DFT results

compound	space group	functional	remark	highest-frequency Γ mode without LO–TO splitting [cm⁻¹]
WTa2B2	P4/mbm, no. 127	PET-OMat-S (machine-learned potential)	without LO-TO splitting	585
Zn2HgTe3	P3m1, no. 156	PBEsol	without LO-TO splitting	187
AuPt2Sr6	P-31m, no. 162	PET-MAD-S 1.6 (machine-learned potential)	without LO-TO splitting	141
Zn3PtBa	Cmc2_1, no. 36	MACE-MPA-0 (machine-learned potential)	without LO-TO splitting	171
Zn2CoTi3	P4/mmm, no. 123	MACE-MPA-0 (machine-learned potential)	without LO-TO splitting	235
Sr3Cu2O5	Immm	MACE-MPA-0 (machine-learned potential)	without LO-TO splitting	476
Al4Ni5Sc	P4/mmm, no. 123	PBEsol	without LO-TO splitting	373
IrBiSe	P21/c	PET-MAD-S 1.6 (machine-learned potential)	without LO-TO splitting	224